DFT results

With DFT (r2SCAN), we obtain for a Ga atom (bonded to 4 O; 3.69 Å from the defect) at an O vacancy holding two H (charge 0; as two H on metals; the missing O was bonded to 2 In and 2 Zn; nearest metals In at 2.2 Å, In at 2.2 Å, Zn at 2.4 Å, Zn at 3.1 Å and Zn at 3.1 Å) in non-crystalline In–Ga–Zn oxide with [In]:[Ga]:[Zn] = 2:1:3 (remark: not checked against measurements; a learned potential made the glass; with the core hole its sign may differ) an initial-state Ga 1s binding-energy shift (relative to its element's mean in the defect-free film) of -0.15 eV and an initial-state Ga 1s binding-energy shift (relative to the same atom without the defect) of -0.04 eV.